Computed values

compound & symmetry & case & expt. & method & electron affinity (EA) [eV] \\
\hline
wurtzite InAs & P63mc & (10-10) surface, 3.7 Å film & InAs (phase not stated): electron affinity = 4.9 eV (vacuum-cleaved surface) & RPBE & 3.24 \\
AlAs & - & (110)-oriented film, approximately 12 Å thick & - & r2SCAN & 4.27 \\
wurtzite InSb & P6$_3$mc & (11$\bar{2}$0)-oriented surface, 9.4 Å thick & InSb (cubic, F-43m): electron affinity = 4.59 eV & PBE & 3.81 \\
Ga3AsP2 & Cmc21 & (100) surface, 17.5 Å film & - & LDA & 4.14 \\